Simulation summary

crystal & symmetry & functional & result \\
\hline
Bi3Te2Se & P-3m1 & r2SCAN+D3(BJ)-ATM & average volume per atom 33.4 Å³/atom \\
AgLiO & P63/mmc, hexagonal & SCAN & ΔHf -0.90 eV atom⁻¹ \\